Calculated properties

PBEsol run on TiPtCo2Si4 [Pm] finished: volume = 13.2 Å³ per atom
HSE06 run on IrCoAl2 [P4/mmm] finished: magnetic moment = 0.10 μB per atom
MACE-MPA-0 (machine-learned potential) run on Nb₂Mg₄O₉ [P321, #150], P321 site ordering, fraction of unlike pairs = 50% finished: energy relative to the P-3c1 order = 133.5 meV/atom
LDA run on C₂₈H₁₄I₂N₄ [P1̄, #2] (remark: doubtful: the gap is so narrow that the bands may be crossed or inverted) finished: computed band gap = 0.07 eV
HSE06+BSE run on Ca2MgO3 [Immm] finished: refractive index at 589 nm with excitons = 1.970
r2SCAN+rVV10 run on Ni₁₂Ta₂Si₇ [P3̄, #147] finished: formation energy = -0.51 eV per atom
r2SCAN+SOC run on SnCuNi₂ [Ama2, #40], P = 4 GPa finished: computed band gap = 0.00 eV
HSE06 run on ordered TaW₀.₅Mo₂.₅ [I4/mmm, #139] finished: lowest optical phonon at the zone centre (negative if imaginary) = 118.8 cm⁻¹
r2SCAN run on In₂Ca₃O₆ [I4/mmm, #139] finished: median energy of the optical transitions = 7.804 eV
PET-OMat-S (machine-learned potential) run on TiCo2PtAl2 [Amm2] finished: formation energy = -0.68 eV per atom
vdW-DF3-opt2 run on ordered Cs₀.₅K₀.₅IO₃ [Pm, #6], (001) biaxial strain, ε = +1.5% finished: computed smallest direct gap = 3.210 eV
PBEsol run on lanthanum monogermanide [Cmcm, #63] finished: density of states within about 0.2 eV of the Fermi level = 0.672 states/eV per atom